crystal	system	theory	remark	stable charge state at the VBM of amorphous Y2O3 [e]	most stable charge state when EF lies at the CBM of a-Y2O3 [e]
missing O atom near the interface of amorphous Y2O3 with amorphous SiO2	1.3 Å into the amorphous SiO2 from interface 1, at a site bonded to 2 Si + 1 Y	HISS	one site in one model; shallow levels aren't counted; includes a wider rearrangement of the stack	2	0.00